Within PBE, Cd8 Hg1 S2 Se10 Zn3 (No. 1) is found to have a hole effective mass (harmonic mean over directions) of 0.175 m_0 and an alloy formation enthalpy from the Cm parent compounds Cd4Hg2SSe5 and Cd4Zn2SSe5 of -0.061 meV/atom.